Ca2Tm6CP6 (space group Fm-3m), (111) face by r²SCAN -> surface energy γ 0.9 J m⁻²
strontium zinc oxide SrZnO2 (space group Pnma), (101) face by r²SCAN+rVV10 -> surface energy γ 1.1 J m⁻²